DFT results

Within hybrid DFT (HSE06), Ba₆Si₂OS (R-3) is found to have a calculated E_g of 1.1 eV.
Within HSE06+D3, Cu₅K₃Te₄ (P-3m1) is found to have a calculated E_g of 1.1 eV.
Within hybrid DFT (HSE06), RuCu₂O₅ (P1) is found to have a calculated E_g of 1.6 eV.
Within r²SCANh, Mn₅Mg₆Li₂₁N₂₀ (P1) is found to have a calculated E_g of 0.4 eV.
Within r²SCAN+U, VNi₃O₅ (P2/m) is found to have a calculated E_g of 1.5 eV.
SnZnK₂ (Cmcm) was studied in hybrid DFT (HSE06), where its calculated E_g equals 0.6 eV.
Within HSE06+D3, MgCrC₂O₆ (P-1) is found to have a calculated E_g of 3.8 eV.
TiHfLa₃LiO₉ (P3c1) was studied in hybrid DFT (HSE06), where its calculated E_g equals 5.1 eV.
Within DFT (r2SCAN), SnInNb (P2/m) (no spin) is found to have a calculated E_g of 0.0 eV.
Within hybrid DFT (HSE06), Y2Os2O7 (Fd-3m) is found to have a calculated E_g of 1.3 eV.
Tm₂GeTe₄ (P2/c) was studied in r²SCAN+rVV10 (remark: 4f levels left out), where its calculated E_g equals 1.3 eV.
Within DFT (r2SCAN), Na15CaIn4O9F11 (R3m) is found to have a calculated E_g of 0.9 eV.